DFT results

interstitial O in amorphous InGaZnO4 of low density (4.75 g/cm³), at a site where it rests at charge 0 as a peroxide ion, with O bonded to Ga at 1.94 Å, Zn at 2.21 Å, and O bonded to Ga at 2.05 Å, In at 2.21 Å, Fermi level at the conduction band minimum, against ½O2 by r2SCAN meta-GGA (remark: a learned potential made the glass; not checked against measurements, and a related check on crystals missed; a single hole may be bound too weakly; one site in one model; includes a lasting rearrangement of the glass) => formation energy of the defect in the -1 charge state -0.43 eV
NH2N on Mo(111) by rev-vdW-DF2 (remark: this method missed its lab check) => reaction energy of formation from gaseous NH3 and gaseous H2 0.07 eV
CH2C(C)C(C)CH2 on Ru(10-15) by r2SCAN+rVV10//rev-vdW-DF2 (remark: the same calculation in rev-vdW-DF2 missed its lab check) => reaction energy of formation from gaseous CH4 and gaseous H2 5.31 eV